Computed values

## TiGeTe4 (Cmc2_1, no. 36)
HSE06 with spin-orbit coupling results
calculated band gap: 0.62 eV

## Ag2CdSiTeS3 (Cm), Si on Te's site
the study of a defect (r2SCAN, along one configuration coordinate) results
FWHM of the defect emission band at 300 K: 0.28 eV
defect electron-phonon coupling strength (Huang-Rhys S): 8.1

## Bi2NiO6 (P42/mnm)
a learned potential, on slabs that it relaxed and DFT didn't results
average surface energy of the equilibrium crystal shape from slabs relaxed with a machine-learned potential rather than DFT: 1.17 J m-2
Wulff area fraction of the main facet family from slabs relaxed with a machine-learning potential but not with DFT: 33 %
flatness of the Wulff construction from slabs optimized with a machine-learned interatomic potential and not with DFT: 1
equilibrium morphology elongation (slabs optimised with an ML potential, not with DFT): 1.098
Wulff shape sphericity (MLIP-relaxed slabs, no DFT relaxation): 0.95

## K3Zn2F7 (I4/mmm)
HSE06 results
calculated lowest direct bandgap: 7.98 eV

## (021)-oriented ZnPdMg surface (Cmcm, no. 63)
r2SCAN results
surface energy per unit area: 1.12 J m-2

## Cd11Zn4PtTe16 (I-42m)
r2SCAN+rVV10 results
net magnetization: 0.00 μ_B/atom

## PdCo14 (P4_2/mnm, no. 136)
r2SCAN results
crystal density: 9.13 g cm⁻³
energy above the lowest-energy combination of other phases: 111 meV atom⁻¹
cohesion energy: 4.58 eV/atom
density of states at the Fermi level: 0.90 per eV per atom

## Ca4Sb2S (I-42d, no. 122)
HSE06 results
calculated lowest direct bandgap: 1.74 eV
calculated band gap with SOC: 1.57 eV
crystal density: 3.64 g cm⁻³
energy above the lowest-energy combination of other phases: 72 meV atom⁻¹

## Cu2ZnSiTe2S2 (C2), (120) surface
r2SCAN results
surface energy per unit area: 0.40 J m-2

## Sc6LuLa17O36 (P1, no. 1)
HSE06 results
cell volume per atom: 16.2 Å³ per atom

## (01-14)-oriented SnZrSe4 surface (P-3m1, no. 164)
r2SCAN+rVV10 results
surface energy per unit area: 0.45 J m-2

## (105)-oriented TcNb2Zr surface (Immm, no. 71)
r2SCAN results
surface energy per unit area: 2.50 J m-2

## MgHg2CdS4 (I-42m)
HSE06 with spin-orbit coupling where it matters, at 300 K results
m*_DOS,h (HSE06): 1.65 mₑ

## CdAgZr (P6_3/mmc, no. 194)
r2SCAN results
cell volume per atom: 19.6 Å³ per atom

## CuGeSiP3 (Cm)
PBEsol results
shear modulus: 54 GPa
elastic modulus: 136 GPa

## Ca2CoGe2O7 (P-421m), (111) surface
r2SCAN results
surface energy per unit area: 0.92 J m-2